Crystal	Space group	Case	Functional	Remark	Result
CoSi2(111) without adsorbates, its outer trilayer consisting of one Co plane between two Si planes	-	Cl atom (in Cl2W; bonded to W, and to Si of the surface) of reacted WCl5 (split into Cl2W (on Co and Si), 2 × Cl (on Si) and Cl (on Co and Si)), adsorbed at an areal density of 0.91/nm²	RPBE ΔSCF on r2SCAN+rVV10 geometries	not checked against measurements; other products may be lower	BE(Cl 2p3/2) + Φ(adsorbate-free surface) − BE(Cl 2p3/2, Cl bonded to H in HCl gas) -3.70 eV
dipolar dissociation (DD) channel e⁻ + SnHBr2 → H⁻ + [SnBr2]⁺ + e⁻ (gas phase)	-	-	r2SCAN-D4//ωB97X-D3(BJ)	not checked against measurements	0 K thermochemical limit for the reaction 9.87 eV
*CH3NCH → *CH2NCH + *H on TaSi2(10-12) (Si-terminated)	-	-	optB88-vdW//rev-vdW-DF2	the same calculation in rev-vdW-DF2 missed its lab check	activation barrier relative to the adsorbed reactant 1.31 eV
gaseous SbFCl2	-	name: dichlorofluoroantimony	binary-encounter-Bethe (BEB) theory on Hartree-Fock orbitals with an ωB97M-V threshold	not checked against measurements	total cross section for ionization by electron impact at 100 eV 10.1 Å²; total cross section for ionization by electron impact at 200 eV 8.01 Å²; total cross section for ionization by electron impact at 500 eV 4.71 Å²; total cross section for ionization by electron impact at 1000 eV 2.85 Å²
Σ = 17 [001](410) symmetrical tilt boundary in NaCl-type MgO	-	-	r²SCAN	from thin grains and few k-points, so it can be tenths of an eV off	highest occupied level relative to the bulk valence band maximum 0.01 eV; energy of the lowest empty state relative to the bulk conduction-band edge -1.53 eV
a-InGaZnO4 with OH coverage of 6.9 nm⁻²	-	Mo atom (in MoO2; bonded to 2 O, and to 2 O of the surface) of the adsorbed product of the step O-H* + O-MoO2Cl* → (O)2MoO2* + HCl (earlier: MoO2Cl2 binds at O-H and loses Cl as HCl), adsorbed at an areal density of 0.86/nm²	r2SCAN on r2SCAN+rVV10 geometries	one small patch, and a learned potential made the glass; the surface is metastable, as it has a lower form; the product may have lower forms; less sure, as electrons probably drifted into a level that the hole pulls down	QTAIM charge of Mo in the presence of the core hole, including the hole's charge 2.38 e; core-hole-induced increase in the adsorbate's Bader electron count (overestimates CT) 0.67
amorphous mixed oxide of indium, gallium and zinc in the atomic proportions 4:2:3	-	hydroxyl's O at interstitial H (charge -1; with two electrons trapped on metals)	r²SCAN	such values missed their lab check; a learned potential made the glass; most sites may ionize in a larger cell; some sites include a lasting rearrangement of the glass; most sites are probably less stable than at charge +1	site-averaged magnitude of C_Q for ¹⁷O (23 sites) 5.30 MHz; unsigned ¹⁷O QCC (C_Q), min. over 23 sites 2.46 MHz; maximum magnitude of the ¹⁷O quadrupolar coupling constant C_Q over 23 sites 7.10 MHz; variability (1 SD) in the magnitude of the ¹⁷O QCC (C_Q) across 23 sites 1.03 MHz; mean abs(C_Q) of ¹⁷O bonded to 1 Ga and 1 Zn (3 sites) 5.74 MHz; size of the quadrupole coupling C_Q of ¹⁷O (mean over the 4 sites where it's bonded to 2 In) 5.98 MHz
polar orthorhombic (Pca21) Hf0.5Zr0.5O2 with Ge on 3.12% of the cation sites and uncompensated vacancies on 3.12% of the O sites	-	stress-free, one quasi-random Zr16Hf15GeO62 cell	LDA	not checked against measurements	calculated E_gap (counting any defect levels) 1.9 eV
gas-phase ion-pair formation e⁻ + B(allyl)Cl2 → B(allyl)Cl⁺ + Cl⁻ + e⁻	-	-	B2GP-PLYP-D3(BJ)//ωB97X-D3(BJ)	not checked against measurements	0 K thermochemical limit for the reaction 8.23 eV
fluorinated beta-Ga2O3(010), 11.6 F/nm²	-	reaction Ga(acac)2* + F* + Hacac(g) → Ga(acac)3* + HF(g) at a top Ga atom (originally bonded to 3 F and 2 O), surface unit cell of 1.37 nm²	ωB97M-V//r2SCAN+rVV10	not checked against measurements; a state may be metastable; crowded by its periodic images; the surface is metastable, as it has a lower form	ΔE of ligand uptake 0.32 eV
P on Se's site in free-standing monolayer 1T-PtSe2	-	-	HSE06	a hybrid suits the metal reservoir poorly; not checked against measurements	formation energy when neutral (from black P and solid Se) 0.97 eV
gas-phase dissociation AlH(SiMe3) → Al(SiMe3) + H	-	-	CCSD(T)//ωB97X-D3(BJ)	not checked against measurements	bond dissociation energy at 0 K 2.28 eV
HfBe5	P6/mmm	r2SCAN structure	r2SCAN+SOC	-	specific Sharvin conductance, (0001) plane 0.349 ×10¹⁵ S/m²; specific Sharvin conductance, (10-10) plane 0.423 ×10¹⁵ S/m²; specific Sharvin conductance, (11-20) plane 0.420 ×10¹⁵ S/m²; specific Sharvin conductance, (10-11) plane 0.397 ×10¹⁵ S/m²
amorphous mixed oxide of indium, gallium and zinc in the atomic proportions 10:1:1	-	O atom (bonded to 4 In at 2.18 to 2.31 Å), melt-quench model no. 1, without defects	r2SCAN with semicore states	such values missed their lab check; a learned potential made the glass	C_Q(¹⁷O) 1.25 MHz
LaPtSn	P-62m	r2SCAN structure	LAK	-	resistivity–mean free path product for transport along a, constant-λ approximation 80.9 ×10⁻¹⁶ Ω m²; resistivity–mean free path product for transport along c, constant-λ approximation 26.9 ×10⁻¹⁶ Ω m²; resistivity scaling figure of merit ρλ (constant-λ approximation, from orientation-averaged σ) 48.5 ×10⁻¹⁶ Ω m²
Zn-site-doped ZnO (P63mc, [Zr]/([Zr]+[Zn]) = 2.78%, N_Zr = 1.2×10²¹ cm⁻³)	-	regularly spaced neutral dopants, constrained to the pristine r2SCAN cell, no SO coupling	r²SCAN	not checked against measurements	Fermi energy measured from the bottom of the conduction band 1.635 eV
amorphous gallium zinc oxide with an atomic Ga:Zn ratio of 1:5	-	Zn atom (neighbours O at 1.92, 1.97, 2.05 and 2.08 Å; nearest metal Zn at 2.87 Å; 4.37 Å from the defect) at an O vacancy (charge +1; the missing O was bonded to 4 Zn; nearest metals Zn at 2.0 Å, Zn at 2.0 Å, Zn at 2.1 Å, Zn at 2.2 Å and Zn at 2.8 Å)	HSE06 on r2SCAN geometries	not checked against measurements; a learned potential made the glass; it may ionize in a larger cell; the isotropic part lacks core polarization; this form is never the stable one in HSE06	isotropic HFCC of ⁶⁷Zn 24.0 MHz; ⁶⁷Zn hyperfine principal value (smallest in magnitude) 23.6 MHz; intermediate-magnitude principal component of the zinc-67 hyperfine interaction 23.7 MHz; principal ⁶⁷Zn hyperfine coupling constant of largest magnitude 24.9 MHz
aqueous conversion of [TaO(OH)3(H2O)2] and C4H6O6 into [Ta(C4H4O6)(OH)3(H2O)] with elimination of 2 H2O	-	ligand, in any protonation state: L-tartrate	ωB97M-V/SMD//B3LYP-D4 with 12 explicit outer waters plus a DLPNO-CCSD(T) correction found without them	not checked against measurements, and ωB97M-V/SMD's mean absolute error on binding constants is 1.8 log units	log K value for the reaction at 25 °C 3.2
amorphous mixed oxide of indium, gallium and zinc in the atomic proportions 2:1:1	-	O atom (bonded to 3 Ga and 1 Zn; to 2 Ga and 1 Zn without the defect; 2.69 Å from the defect) at an O vacancy holding two H (charge +2; as one H on metal and a hydroxyl; the missing O was bonded to 1 In, 1 Ga and 2 Zn; nearest metals In at 1.8 Å, Zn at 2.0 Å, Zn at 2.2 Å, Ga at 2.4 Å and Zn at 3.6 Å)	HSE06 on r2SCAN geometries	such values missed their lab check; a learned potential made the glass	C_Q(¹⁷O) 4.04 MHz
P substituting for Ir at the Σ3 (112)[1-10] symmetric tilt grain boundary in IrAl with the CsCl structure	-	areal solute density 1/0.88 nm⁻²	r²SCAN	not checked against measurements	E_seg,min (from a substitutional site in bulk IrAl, negative if bound) -1.06 eV
clean Si(001)-2x1, one P in the nearest non-bonded like site of the top layer	-	reaction AsH3(g) → AsH2* + H* (dissociative adsorption) at the two atoms of one dimer (bare Si and bare Si), surface cell area 2.36 nm²	transition-state theory on HSE06-D3(BJ)//r2SCAN+rVV10	r2SCAN+rVV10 missed its lab check on barriers	log10 of the reaction rate per free site in s⁻¹ from the gas at 1 Torr and 1000 °C 4.4
the reaction Al(dmap)(CH3)* → Al(CH3)* + dmap* on Al-terminated θ-CuAl2(001)	-	dmap: 1-dimethylamino-2-propoxide	rev-vdW-DF2	the surface itself rearranges	Al–O distance in the transition state, breaking bond 2.81 angstrom; modulus of the imaginary harmonic frequency of the transition structure on a rigid slab 62 cm⁻¹; ZPE(TS) − ZPE(reactant state) -0.03 eV
bare Ru(0001) slab	-	reaction RuCpEt(CO)2 → Ru(C5H5)Et(CO)* + CO* (RuCpEt(CO)2 = dicarbonyl(cyclopentadienyl)(ethyl)ruthenium) at a full inhibitor layer of aniline (bound by aniline → C6H6N* + ½ H2; 1.9 per nm²), 1.57 nm² surface unit cell	optB88-vdW//r2SCAN+rVV10	not checked against measurements; the inhibitors move aside, over an unknown barrier	transition-state energy relative to the separated reactants -1.39 eV; activation barrier from the adsorbed state 0.05 eV; ΔE‡ shift of the TS level by the inhibitor (inhibited − uninhibited, best site on each) 1.17 eV; ΔEr for forming the adsorbed products from the non-interacting reactants -1.64 eV
amorphous mixed oxide of indium, gallium and zinc in the atomic proportions 1:3:2	-	Ga atom (bonded to 4 O; 3.66 Å from the defect) at an O vacancy (charge +2; the missing O was bonded to 1 In, 1 Ga and 2 Zn; nearest metals In at 2.4 Å, Zn at 2.5 Å, Zn at 2.8 Å, Ga at 3.0 Å and Ga at 3.3 Å)	HSE06 on r2SCAN geometries	such values missed their lab check; a learned potential made the glass	⁷¹Ga quadrupole coupling C_Q (eQV_zz/h) 19.4 MHz